Computed values

Task: estimate the r2SCAN result for RbScCl$_{2}$F$_{2}$ (P4/mmm).
Answer: proportion of the phonon thermal conductivity due to interband tunnelling at room temperature in r2SCAN 9 %, r2SCAN Boltzmann-transport lattice thermal conductivity anisotropy (highest/lowest direction) at room temperature 2.37, r2SCAN BTE phonon thermal conductivity κ$_{ph}$ in the direction of poorest heat conduction at room temperature 1.42 W m-1 K-1, mean relative phonon linewidth at room temperature (r2SCAN) 4.8 %, highest principal lattice thermal conductivity (LTC) at room temperature from an r2SCAN phonon BTE calculation 3.37 W m-1 K-1 and phonon mean free path at which the normalized cumulative κ$_{L}$ reaches 0.5 (BTE with r2SCAN, T = 300 K) 3.7 nm